Calculated properties

[r2SCAN] PtAg2Zn6 (space group C2/c): bulk resistivity times mean free path along the axis where the product is largest = 12.8 ×10⁻¹⁶ Ω m²
[r2SCAN+rVV10] C₄H₃N₃O (space group No. 33): conduction-band density-of-states effective mass = 11 m0, effective conduction band density of states (300 K) = 9.1e+20 cm⁻³, CB1–CB2 separation = 0.00 eV, mh* = 7.8 m0, mh* (DOS) = 16 m0, effective valence band density of states (300 K) = 1.6e+21 cm⁻³
[r2SCAN] Ca6Ag3Sn5 (space group Cm): calculated band gap including spin-orbit coupling = 0.00 eV
[r2SCAN+rVV10] bismuthyl nitrate (BiO(NO₃)) (space group No. 54): oxygen 2p occupation number per atom = 4.6, occupied O 2p band center relative to the valence band maximum = -3.02 eV
[r2SCAN+U] ordered Na₂.₅Li₀.₅CoCO₇P (space group No. 1): shortest C–O bond length = 1.28 Å, shortest P–O bond length = 1.53 Å, shortest Co–O bond length = 2.03 Å, shortest Li–O bond length = 2.04 Å, shortest Na–O bond length = 2.25 Å
[r2SCAN] CmSiBO₅ (space group No. 144): volume = 11 Å³/atom
[r2SCAN] AuSnIrSe₃ (space group No. 63): volume-normalised absorption cross-section of a small spherical particle in water over 400–700 nm = 12 μm²/μm³, volume-normalised absorption cross-section of a small spherical particle in water over 700–1350 nm = 3.7 μm²/μm³
[HSE06] SrPuGeO₅ (space group No. 15): calculated Eg^dir = 3.16 eV
[r2SCAN] Li₂PdPb₂ (space group No. 70): density of states at the Fermi energy = 0.36 per eV per atom
[r2SCAN] Sn5Bi (space group P6/mmm): Vzz(Bi) = -29.0 ×10²¹ V/m², electric field gradient asymmetry η at the bismuth nucleus = 0.00, size of the Bi NMR quadrupolar coupling CQ = 296 MHz, highest Bi NQR frequency = 49.3 MHz
[r2SCAN] CaZn₃Si₂ (space group No. 12): formation enthalpy = -0.2 eV atom⁻¹
[r2SCAN+U] BaSnVF6 (space group P1): volume = 15 Å³/atom